First-principles data

NbMoN$_{2}$ (#187)
functional: r2SCAN
elastic Debye temperature: 722.0 K

PtPdGeSi (#99)
functional: LDA
elastic Debye temperature: 325.2 K